| formula | space group | system | functional | remark | result |
|---|---|---|---|---|---|
| Y4ZnSi3 | P4/mmm | - | PET-OMat-S (machine-learned potential) | - | lowest optical phonon at the zone centre (negative if imaginary) 69.62 cm⁻¹ |
| ordered BeSn0.5Ge0.5P2 | I-4 | - | DFT-PBEsol | - | calculated band gap 0.75 eV |
| YMoN3 | Ama2 | +1.5% biaxial strain in the (010) plane, other dimensions held | DFT-r2SCAN | - | static permittivity 28.0 |
| Cu2CdGeSe3Te | Cm | uniaxial strain ∥ [010]: +1% | TPSS | doubtful: the gap is so narrow that the bands may be crossed or inverted | calculated smallest direct gap 0.022 eV |
| Nb2Pd | C2/m | - | DFT-r2SCAN | - | calculated band gap 0.00 eV |
| CaZnPN | P4/nmm | - | DFT-r2SCAN | - | energy of formation -0.69 eV per atom |
| KCuCl2 | I-42d | - | DFT-r2SCAN | - | calculated smallest direct gap 1.813 eV |
| TaZr2Mo5 | I4/mmm | - | HISS | without LO-TO splitting | top optical phonon 254 cm⁻¹ |
| Ga7P2As2Sb3 | I-4m2 | - | DFT-PBEsol | - | volume 24.3 Å³ per atom |
| Bi2GeS | I-42d | - | DFT-PBEsol | without LO-TO splitting | top optical phonon 209 cm⁻¹ |
| RuAs4 | P-1 | - | DFT-HSE06 | - | density 7.092 g/cm³; mean distance to the nearest neighbour 2.410 Å; lattice constant a 5.037 Å; lattice constant b 7.581 Å; lattice constant c 8.046 Å; mean distance from As to its 4 nearest neighbours 2.456 Å |
| GaAl3N3P | Amm2 | - | vdW-DF3-opt2 | - | shear modulus (Hill average) 83.51 GPa; Young's modulus (Hill average) 210.1 GPa; Poisson's ratio (Hill average) 0.258; Vickers hardness (empirical estimate) 12.61 GPa; longitudinal speed of sound in a polycrystal 8.452 km/s; transverse speed of sound in a polycrystal 4.826 km/s |